Calculated properties

Compound	Symmetry	Case	Functional	Remark	Result
amorphous InGaZnO4 with a low mass density of 4.75 g cm⁻³	-	O atom (bonded to 1 In, 1 Ga and 1 Zn; 3.31 Å from the defect) at an O vacancy (charge 0; the missing O was bonded to 1 In and 3 Zn; nearest metals Zn at 1.6 Å, In at 1.6 Å, Zn at 2.3 Å, Zn at 3.0 Å and Zn at 3.1 Å)	r2SCAN	not checked against measurements; a learned potential made the glass; includes a lasting rearrangement of the glass; with the core hole its sign may differ	O 1s BE shift (initial state only) vs. mean O BE of the defect-free film 0.24 eV; ΔEB(O 1s, initial state) with respect to the same site in the defect-free cell 0.13 eV
α-quartz SiO2	P3221	interstitial Fe, charge +2, spin 2, about C1 symmetry, nucleus: O with 2 Si at 1.64 to 1.68 Å and 1 Fe at 2.31 Å, 2.31 Å from the atom with the most spin	r2SCAN on HSE06 geometries	-	site spin magnetisation (Voronoi-cell integration) 0.031 electrons